{"formula": "F⁺ fragment ion production via e⁻ + BFCl → BCl + F⁺ + 2e⁻ in the gas phase", "xc": "PBE0-D3(BJ)//ωB97X-D3(BJ)", "remark": "not checked against measurements", "thermodynamic threshold energy at 0 K [eV]": 23.01}
{"formula": "Ti(0001) with 5.1 Cl/nm² on the terrace", "case": "etch step *TiCl2 + *Cl → TiCl3(g) (the Ti is an adatom, and takes Cl from the terrace), 1.19 nm² cell", "xc": "r²SCAN+rVV10", "remark": "r2SCAN+rVV10's magnetism here may be an artefact", "ZPE correction to Ea [eV]": -0.02}
{"formula": "a-Al2O3 with 7.2 F/nm²", "case": "reaction F* + SiMe3(NMe2) → NMe2* + SiMe3F (SiMe3(NMe2) = (dimethylamino)trimethylsilane), 1.11 nm² cell, gas at 10 Pa", "xc": "transition-state theory on HSE06-D3(BJ)//r²SCAN+rVV10", "remark": "r2SCAN+rVV10 missed its lab check on sticking probabilities; one patch of a glass that a learned potential made; other bonds change too; the slab has a lower form", "lg(r_net / s⁻¹) per site, competing pathways excluded, T = 150 °C": -9.3, "lg(r_net / s⁻¹) per site, competing pathways excluded, T = 250 °C": -4.6, "lg(r_net / s⁻¹) per site, competing pathways excluded, T = 350 °C": -3.0, "lg(r_net / s⁻¹) per site, competing pathways excluded, T = 450 °C": -2.9}
{"formula": "bond cleavage in HCOOH* yielding COOH* and H* on the (0001) facet of Ru after preadsorption of 1.3 C5H4Et per nm²", "case": "1.59 nm² cell", "xc": "harmonic transition-state theory on rev-vdW-DF2", "remark": "this method missed its lab check on clean surfaces' barriers; any barrier to entering the layer is left out", "log10 of the reactive uptake coefficient at 300 °C, excluding site blocking by the layer": 0.0}
{"formula": "CuAu3", "sg": "Pm-3m", "xc": "LAK", "remark": "not checked against measurements", "ρλ at constant λ [×10⁻¹⁶ Ω m²]": 9.73}
{"formula": "clean (110) surface of molybdenum", "case": "surface Mo atom (bonded to 10 Mo, and to B and Cl of the adsorbate; level with the adsorbate-free surface's top heavy atom; one of 2 alike) beside the adsorbed product of the step BCl3 → BCl2* + Cl*, coverage 0.89 per nm²", "xc": "r²SCAN on r²SCAN+rVV10 geometries", "remark": "the product may have lower forms", "atoms-in-molecules (AIM) charge on Mo in the ground state [e]": 0.19, "q_Bader(Mo) with the core hole (hole charge included) [e]": -0.25, "range of initial-state Mo 3d5/2 core-level shifts among like atoms (max − min) [eV]": 0.06}
{"formula": "amorphous Si3N4 with 4.3 NH2 and 4.3 NH per nm²", "case": "reaction N-[C4H8O]* + Hf(NMe2)4 → N-Hf(NMe2)3* + [C4H8O]NMe2* (Hf(NMe2)4 = tetrakis(dimethylamido)hafnium) at a full inhibitor layer of butanal (bound by butanal → C4H8O*; 0.9 per nm²), 1.16 nm² cell, gas at 10 Pa", "xc": "transition-state theory on rev-vdW-DF2//r²SCAN+rVV10", "remark": "not checked against measurements; its edge-sharing tetrahedra may be unusually reactive; one patch of a glass that a learned potential made; the slab has a lower form; with estimated vibrations", "lg(k/s⁻¹) for the reaction starting from the adsorbed state, 250 °C": -8.2}
{"formula": "amorphous SiO2 with 4.1 OH per nm²", "case": "reaction [C4H7O2]* + Hf(NMe2)4 → NMe2* + [C4H7O2]Hf(NMe2)3 (Hf(NMe2)4 = tetrakis(dimethylamido)hafnium) at a full inhibitor layer of butanoic acid (bound by nPrCOOH + OH* → C4H7O2* + H2O; 3.4 per nm²), less one molecule per cell,, 1.45 nm² cell, gas at 10 Pa", "xc": "transition-state theory on rev-vdW-DF2//r²SCAN+rVV10", "remark": "not checked against measurements; a higher saddle may lie on the way; an unconfirmed saddle; one patch of a glass that a learned potential made; the slab has a lower form; with estimated vibrations", "lg(k/s⁻¹) for the reaction starting from the adsorbed state, 250 °C": 1.0}
{"formula": "reaction of HF with GeH(GeH3)3 in water to give GeHF(GeH3)2 and GeH4", "case": "undissociated molecules at 1 mol/L in pure water, no explicit solvent", "xc": "r²SCAN-D4/SMD//B3LYP-D4", "remark": "checked against only a few measurements; the continuum hydrates HF too weakly", "Gibbs free energy of reaction at 25 °C [kJ/mol]": -17.3}
{"formula": "InGaZnO4 in a low-density amorphous state at 5.53 g/cm³", "case": "O atom (bonded to 3 In and 1 Ga; 3.61 Å from the defect) at an O vacancy holding one H (charge -1; as H on metal; the missing O was bonded to 4 In; nearest metals In at 1.9 Å, In at 2.0 Å, In at 2.5 Å, In at 2.7 Å and Ga at 3.6 Å)", "xc": "HSE06 on r²SCAN geometries", "remark": "such values missed their lab check; a learned potential made the glass; metals trap two of the electrons, and in HSE06 such forms are almost never as stable as charge +1; includes a lasting rearrangement of the glass", "oxygen-17 quadrupolar coupling C_Q [MHz]": 3.06}
{"formula": "an isolated pair of neutral Mg and Rb atoms", "case": "lowest electronic state found, head-on collision, by centre-of-mass energy", "xc": "scalar-relativistic ωB97M-V", "remark": "not checked against measurements", "internuclear separation at closest approach for E = 1 eV [angstrom]": 2.745, "internuclear separation at closest approach for E = 3 eV [angstrom]": 2.253, "internuclear separation at closest approach for E = 10 eV [angstrom]": 1.711, "internuclear separation at closest approach for E = 30 eV [angstrom]": 1.347, "internuclear separation at closest approach for E = 100 eV [angstrom]": 0.985, "internuclear separation at closest approach for E = 300 eV [angstrom]": 0.714}
{"formula": "gaseous RuO2(OH)2", "xc": "ωB97X-D3(BJ)", "permanent electric dipole moment (μ) [D]": 2.16}
{"formula": "diamond (carbon)", "case": "As_C–H_i, in its lowest form at each charge", "xc": "DD-r²SCAN", "lowest eigenvalue of the elastic dipole tensor in charge state 0 (positive for lattice expansion) [eV]": 31.0, "second-largest principal component of the elastic dipole tensor for charge state 0 (positive if the defect expands the lattice) [eV]": 46.3, "largest principal value of the elastic dipole tensor in charge state 0 (positive for lattice expansion) [eV]": 46.3}
{"formula": "polar orthorhombic (Pca21) ZrO2 with Ca on 3.12% of the cation sites and compensating vacancies on 1.56% of the O sites", "case": "(111) film at +1% biaxial strain, one quasi-random Zr31CaO63 cell, uniform polarization reversal with the polar and spacer layers swapping roles", "xc": "r²SCAN+rVV10", "remark": "this method missed its lab check; real films switch at far lower fields", "intrinsic coercive field for forward switching, from the steepest slope of the energy path [MV/cm]": 7.3, "intrinsic coercive field from the maximum slope of the switching path, backward [MV/cm]": 7.0}
{"formula": "free-standing wz-GaN(11-20) (bulk space group P6_3mc, thickness of 10 cation layers)", "case": "with 3 H2O taken up on each face per 29 Å² cell", "xc": "r²SCAN+rVV10", "remark": "not checked against measurements; some molecules are loosely bound and turn easily; sensitive to the arrangement of H", "average Bader charge of OH bonded to 1 cation on the surface with the lower vacuum level [e]": -0.66}
{"formula": "pre-abstraction complex for CrO2Cl2 + H → CrO2Cl + HCl (gas phase)", "case": "doublet", "xc": "PW6B95-D3(BJ)//ωB97X-D3(BJ)", "remark": "not checked against measurements", "H − H(separated reactants) at 298 K [kJ/mol]": -0.5}
{"formula": "bare platinum(111)", "case": "inhibitor layer of butylphosphonic acid (bound by BuPO3H2 → PC4H10O3* + ½ H2), 1.67 nm² cell, 0.6 molecules per nm²", "xc": "r²SCAN+rVV10", "surface work function [eV]": 4.94}
{"formula": "unsaturated bond on a Si atom bonded to three N atoms, close to the interface of Si3N4 on the polar faces of GaN", "case": "5.1 Å into the amorphous Si3N4 from interface 2, the N face, (000-1), of GaN against Si3N4, total charge 0, reaction: Si• + H2 → Si-H + H", "xc": "HSE", "remark": "one path at one site in one model; not checked against measurements", "forward activation energy [eV]": 0.45, "reverse activation energy [eV]": 0.13, "reaction energy, ΔE [eV]": 0.31}
{"formula": "SiCl2I* on the Ni-terminated δ-Ni2Si(100) surface (axes b < a < c)", "xc": "rev-vdW-DF2", "remark": "this method missed its lab check; a bond is so stretched that an adsorbate may be little more than its pieces; some starts fell apart, so it may be short-lived", "formation energy relative to HCl(g), SiH4(g), HI(g) and H2(g) [eV]": -4.53}
{"formula": "In-Ga-Zn oxide (amorphous, 1:4:1 metal atomic ratio)", "case": "H atom (nearest O at 0.995 and 2.49 Å; its O has Zn at 1.89 Å (which has 4 O), Ga at 2.03 Å (5 O), Ga at 2.29 Å (5 O)) at interstitial H (charge 0; as a hydroxyl; nearest metals Ga at 2.1 Å, Ga at 2.4 Å, Zn at 2.4 Å, Ga at 2.6 Å and Ga at 3.3 Å)", "xc": "r²SCAN", "remark": "a learned potential made the glass; it may ionize in a larger cell; this form is never the stable one in HSE06", "s-orbital spin population in the atom's PAW sphere [electrons]": -0.001}
{"formula": "polar orthorhombic (Pca21) ZrO2", "case": "(111) film at -2% biaxial strain, uniform polarization reversal with oxygen crossing the cation planes, through Pbcm", "xc": "r²SCAN", "remark": "not checked against measurements", "ΔEsw (switching barrier) [meV per formula unit]": 126.2, "half the switched polarization along c [μC/cm²]": 65.4}
{"formula": "isolated neutral Mg–Al diatomic system", "case": "lowest electronic state found, classical scattering by the repulsive part of the potential, by centre-of-mass energy", "xc": "scalar-relativistic MP2", "remark": "not checked against measurements", "σMT(E = 100 eV) [Å²]": 2.45, "σMT(E = 300 eV) [Å²]": 1.36, "σMT(E = 1000 eV) [Å²]": 0.569, "σMT(E = 3000 eV) [Å²]": 0.225}
{"formula": "substitutional Sn at a site 3.8 Å below the Ir(100) surface", "xc": "r²SCAN+rVV10 on rescaled rev-vdW-DF2 geometries", "remark": "the same calculation in rev-vdW-DF2 missed its lab check on pure metals; the real surface reconstructs, unlike this one", "substitutional defect formation energy with chemical potentials from solid α-Sn and solid Ir [eV]": 0.53}
{"formula": "Al(CH3)2Cp adsorbed on Al-terminated γ-TiAl(110)", "xc": "rev-vdW-DF2", "remark": "this method missed its lab check; some starts fell apart, so it may be short-lived", "formation energy (against Al(CH3)2Cp(g)) [eV]": -1.13, "energy of formation from Al(s), CH4(g) and H2(g) [eV]": 5.91}
{"formula": "substrate-free HfO2 film 2 cation layers thick, cut parallel to the (001) plane of the tetragonal P42/nmc crystal", "case": "indexed on a 3.6 × 3.6 × 5.2 Å cell, with 2 H2O taken up on each face per 25 Å² cell", "xc": "r²SCAN+rVV10", "remark": "not checked against measurements; the film left that phase as it relaxed, and what it became depends on the search", "ECoN in cation layer 1 from the surface (mean of both sides)": 7.4}
{"formula": "H-covered 4H-SiC(0001) with bilayer steps, apart from the reacting sites", "case": "reaction BH3(g) → BH2* + H* (dissociative adsorption) at two neighbouring atoms of a step's edge (bare C and bare C), 2.62 nm² cell", "xc": "HSE06-D3(BJ)//r²SCAN+rVV10", "remark": "r2SCAN+rVV10 missed its lab check on barriers; a spin crossing wasn't calculated", "activation energy with respect to the adsorbed reactant [eV]": 0.19, "ETS − E(separated reactants) [eV]": -0.74, "reverse activation energy [eV]": 3.91}
{"formula": "InN (indium nitride)", "sg": "P6_3mc, No. 186", "case": "arsenic on an indium site at an I2-type (0001) stacking fault, charge 0", "xc": "r²SCAN", "remark": "not checked against measurements; the reference site may not be converged; the charge may not stay on the guest", "ΔE_seg (site adjacent to the fault plane, nearest position, negative = segregation favored) [eV]": -0.012, "segregation energy at the lowest-energy site near the fault (negative = bound) [eV]": -0.113, "change in fault energy per 1% of sites, estimated for a dilute random solid solution [mJ/m²]": -2.4}
{"formula": "hexagonal SiC (4H, P6₃mc) with 1.0×10²¹ Ga atoms/cm³ occupying 2.08% of the C positions", "case": "periodic array of neutral dopants, site beside 4 Si (hexagonal), at the undoped r2SCAN lattice, site symmetry 3m, no spin-orbit coupling", "xc": "TASK on r²SCAN geometries", "remark": "not checked against measurements; another form is close in energy, and other methods may prefer it", "ΔE on doping of the lowest split CBM level (minority spin) [eV]": -0.128, "spectral weight of the lowest component of the split conduction band minimum in the minority-spin channel [%]": 30, "change in energy with doping of the next-to-lowest level split from the bottom of the conduction band, for minority spin [eV]": 0.069, "minority-spin spectral weight of the second-lowest CBM sublevel [%]": 65}
{"formula": "SiH2F2 adsorbed on Si/Ti-terminated C54-TiSi2(131) (axes a < b < c)", "xc": "RPBE//rev-vdW-DF2", "remark": "the same calculation in rev-vdW-DF2 missed its lab check; some starts fell apart, so it may be short-lived", "chemisorption or physisorption energy (negative if bound) [eV]": -0.56, "formation energy relative to HF(g), SiH4(g) and H2(g) [eV]": -2.78}
{"formula": "In-Ga-Zn oxide (amorphous, 10:1:1 metal atomic ratio)", "case": "O atom (bonded to 2 In and 1 Ga; 2.73 Å from the defect) at interstitial H (charge -1; as H on metal; nearest metals In at 2.0 Å, In at 2.0 Å, In at 2.5 Å, In at 3.0 Å and Zn at 3.1 Å)", "xc": "HSE06 on r²SCAN geometries", "remark": "such values missed their lab check; a learned potential made the glass; usually not the lowest form at this charge", "oxygen-17 quadrupolar coupling C_Q [MHz]": 5.00}
{"formula": "V_O defect in the interface region of a-HfO2 on a-Al2O3", "case": "0.5 Å into the amorphous HfO2 from interface 2, at a site bonded to 1 Al + 3 Hf", "xc": "HISS", "remark": "one site in one model; not converged with the cell's size; the same calculation in HSE06 missed its lab check", "Fermi level above the amorphous HfO2 VBM at which charge states 0 and -2 have equal formation energy [eV]": 5.03}
{"formula": "gas-phase reaction Ge(hmds)2 + H2O → Ge(hmds)(OH) + SiMe3(NHSiMe3)", "case": "hmds: bis(trimethylsilyl)amido", "xc": "PBE0-D3(BJ)", "absolute wavenumber of the transition state's imaginary normal mode [1/cm]": 901, "interatomic distance between oxygen and hydrogen in the transition state, for the bond that breaks [angstrom]": 1.146, "interatomic distance between germanium and nitrogen in the transition state, for the bond that breaks [angstrom]": 2.164, "interatomic distance between nitrogen and hydrogen in the transition state, for the bond that forms [angstrom]": 1.377, "interatomic distance between germanium and oxygen in the transition state, for the bond that forms [angstrom]": 2.067}